According to PBEsol, ordered Li₀.₅Na₀.₅O in No. 123 has a density of states N(E) averaged over approximately EF ± 0.2 eV of 2.013 states/eV per atom.

According to r2SCAN, Nb₃B₄ in No. 71 (biaxially strained by -2% in the (001) plane) has a density of states N(E) averaged over approximately EF ± 0.2 eV of 0.275 states/eV per atom.

At the PBE level, NaBi in P4/mmm shows a density of states N(E) averaged over approximately EF ± 0.2 eV of 0.402 states/eV per atom and an average Fermi velocity of 9.664 10⁵ m/s.

At the rev-vdW-DF2 level, Pb₃Si₂C₃ in No. 156 shows a density of states N(E) averaged over approximately EF ± 0.2 eV of 0.199 states/eV per atom.

According to LDA, Ga₂NP in No. 187 has a density of states N(E) averaged over approximately EF ± 0.2 eV of 0.059 states/eV per atom.

According to PBE, VRuSi in F-43m (on the lattice of VNiSi) has a density of states N(E) averaged over approximately EF ± 0.2 eV of 1.369 states/eV per atom and an average Fermi velocity of 2.505 10⁵ m/s.

According to LDA, Sn₂VS₆ in No. 164 (biaxially strained by -2% in the (0001) plane) (remark: doubtful) has a density of states N(E) averaged over approximately EF ± 0.2 eV of 0.215 states/eV per atom and a spin polarization around the Fermi energy of 87.83 %.

At the PBEsol level, CuNiZr in No. 189 shows a density of states N(E) averaged over approximately EF ± 0.2 eV of 0.723 states/eV per atom.

At the PBE level, C54 TiSi₂ shows a density of states N(E) averaged over approximately EF ± 0.2 eV of 0.357 states/eV per atom.

At the optB88-vdW level, In₃BiSe₂Te₄ in No. 160 shows a density of states N(E) averaged over approximately EF ± 0.2 eV of 0.240 states/eV per atom.

According to r2SCAN+D4, Al₃Ag₂ in No. 164 (-4.5% uniaxial deformation along [0001]) has a density of states N(E) averaged over approximately EF ± 0.2 eV of 0.281 states/eV per atom.

According to LDA, ε-FeSi-type NiSi (biaxially strained by -1% in the (001) plane) has a density of states N(E) averaged over approximately EF ± 0.2 eV of 0.319 states/eV per atom, a strain energy Es of 1.265 meV/atom and an average in-plane normal stress (+ tensile, − compressive) of -1.723 GPa.